Sn<sub>2</sub>Si<sub>6</sub>C<sub>7</sub>Ge (space group P3m1), (0001) biaxial strain, ε = +1.6%; PET-MAD-S 1.6 (machine-learned potential); strain energy per atom: 7.679 meV per atom; average of the two in-plane principal stresses (tension taken as positive): 5.877 GPa
CsAu3Se2 (space group P-3m1), -1.5% biaxial strain in the (10-10) plane; MACE-MPA-0+D3(BJ) (machine-learned potential); strain energy per atom: 1.024 meV per atom; average of the two in-plane principal stresses (tension taken as positive): -0.374 GPa
Pb2SeTe (space group P4/mmm), +1.5% uniaxial strain along [110], other dimensions held; PET-OMAD-S (machine-learned potential); strain energy per atom: 2.462 meV per atom; applied uniaxial stress (σ > 0 for tension): 1.640 GPa
B20 ruthenium monosilicide, +1.5% biaxial strain parallel to (001), zero out-of-plane strain; DFT (LDA); strain energy per atom: 9.062 meV per atom; average of the two in-plane principal stresses (tension taken as positive): 7.251 GPa